According to r2SCAN+rVV10 shifted to the HSE06 gap, monoclinic C12H11NO3S2 in No. 4 has a static refractive index n(0) of 1.78, an optical permittivity ε_opt of 3.18, a refractive index n (λ = 589 nm) of 1.84, a static electronic birefringence of 0.255, an optical birefringence at 589 nm of 0.304 and a ν_d of 18.
At the r²SCAN level, WMo3Fe8 in P3m1 shows a modulus of rigidity (G) of 111 GPa, an E of 282 GPa, a negative ratio of transverse to axial strain of 0.27, a ρ of 9.78 g/cm^3, a bulk modulus (K) of 207 GPa and a universal elastic anisotropy index of 0.02.
At the r²SCAN level, orthorhombic Ba2Pd5Ag5 in No. 47 shows an average net Bader charge per Ba atom of 1.34 e, an average net Bader charge per Pd atom of -0.41 e and an average net Bader charge per Ag atom of -0.13 e.
According to r²SCAN, orthorhombic Sr4Ag3Ga in No. 25 has a reflectance at a wavelength of 450 nm of 49 %, a reflectance at a wavelength of 550 nm of 59 %, a reflectance at a wavelength of 633 nm of 60 % and a reflectance at a wavelength of 650 nm of 60 %.
According to r²SCAN, MgAg6Sn in P4/mmm has an Ag 4d projected DOS at the Fermi level (states/eV per Ag atom) of 0.043, a Sn 5s projected DOS at the Fermi level (states/eV per Sn atom) of 0.090 and a Sn 5p projected DOS at the Fermi level (states/eV per Sn atom) of 0.61.
At the r²SCAN level, tetragonal NiRh9Pt2 in No. 123 shows a density of states at the Fermi energy of 1.22 per eV per atom.
According to r²SCAN, monoclinic Y6Pt2Se3S in No. 12 has a density of states at the Fermi level with spin-orbit coupling of 0.43 per eV per atom.
According to r2SCAN+rVV10, monoclinic C16H10F2N2 in No. 14 has a nearest-neighbour C–H distance of 1.08 Å, a nearest-neighbour C–N distance of 1.32 Å, a nearest-neighbour C–F distance of 1.36 Å and a d_NN(C–C) of 1.38 Å.
According to r²SCAN, the Mössbauer signal from 151Eu nuclei in tetragonal RbEu4F10 in No. 139 has a site-averaged isomer shift δ_IS (rel. to EuF3) of -11.1 mm/s.
At the r²SCAN level, orthorhombic AgZn2Ga in No. 44 shows an unscreened Drude plasma frequency ħω_p of 8.01 eV, a minimum unscreened ħω_p over polarizations of 7.54 eV, a ħω of the lowest plasmon of 11.82 eV, a plasmonic figure of merit −ε′/ε″ at 633 nm of 1.2, a solar absorptance of an opaque sample of 19 % and a daylight transmittance of a 10 nm film of 14 %.
According to r2SCAN+U shifted to the HSE06 gap, ZnCoP2O7 in C2 has a static refractive index n(0) of 1.72, an optical permittivity ε_opt of 2.95, a refractive index n (λ = 589 nm) of 1.73, a static electronic birefringence of 0.020, an optical birefringence at 589 nm of 0.022 and a ν_d of 65.
At the r2SCAN+rVV10 level, rhombohedral Pb4GeTeS4 in No. 160 shows a m_h* (ab plane) of 0.22 mₑ and a c-axis hole effective mass of 0.15 mₑ.
According to r²SCAN, tetragonal Mg3AgAu2 in No. 123 has a density of states at the Fermi level with spin-orbit coupling of 0.27 per eV per atom.
At the r²SCAN level, orthorhombic Zr2Ir5Si3 in No. 36 shows a density of states at the Fermi level with spin-orbit coupling of 0.36 per eV per atom and a cohesive energy per atom with spin-orbit coupling (SOC) of 6.63 eV per atom.
At the r²SCAN level, orthorhombic ScZnGaSi in No. 47 shows an atomic volume of 16.0 Å3/atom.
According to r²SCAN, orthorhombic ScMg2Sn2 in No. 63 has a ρλ along the worst axis of 27.7 ×10⁻¹⁶ Ω m².
At the r²SCAN level, monoclinic Fe2Te3S in No. 6 shows a modulus of rigidity (G) of 25.1 GPa, an E of 62.7 GPa, a negative ratio of transverse to axial strain of 0.25, a ρ of 6.23 g/cm^3, a bulk modulus (K) of 37.7 GPa and a universal elastic anisotropy index of 1.0.
At the r2SCAN+rVV10 level, monoclinic Tl2U2HfTe6 in No. 12 shows a Tl 6s orbital occupancy per atom of 1.9, a normalized first moment of the occupied Tl 6s projected density of states about E_F of -5.69 eV, a Tl 6p orbital occupancy per atom of 1.1, a U 6d orbital occupancy per atom of 2.2, a U 5f orbital occupancy per atom of 3.1 and a normalized first moment of the occupied U 5f projected density of states about E_F of -0.63 eV.
According to r2SCAN+rVV10, orthorhombic AlNbBr8 in No. 63 has an abs(C_Q) for Nb of 66.6 MHz and a max. NQR freq. (Nb) of 10.9 MHz.
At the r²SCAN level, tetragonal La2YAlC in No. 123 shows an average net Bader charge per La atom of 1.31 e, an average net Bader charge per Y atom of 1.53 e, an average net Bader charge per Al atom of -2.02 e and an average net Bader charge per C atom of -2.13 e.
At the r²SCAN level, tetragonal Zr12TiZn3 in No. 123 shows a width of the hyperbolic region of 0.00 eV and a mean ε2 over 800–2500 nm (interband only, no Drude term) of 59.
At the r²SCAN level, epsilon-Ag3Sn in No. 59 shows an absorption cross section per unit volume of a small sphere in water from 400 to 700 nm of 13 μm²/μm³ and an absorption cross section per unit volume of a small sphere in water from 700 to 1350 nm of 5.2 μm²/μm³.
At the r2SCAN+U level, monoclinic Li2HgPuCl8 in No. 10 shows a formation energy of -1.70 eV per atom.
At the r²SCAN level, Fr2LiF3 in C2/m shows an average QTAIM atomic volume of Fr of 38.1 Å3, an average QTAIM atomic volume of Li of 3.0 Å3 and an average QTAIM atomic volume of F of 17.7 Å3.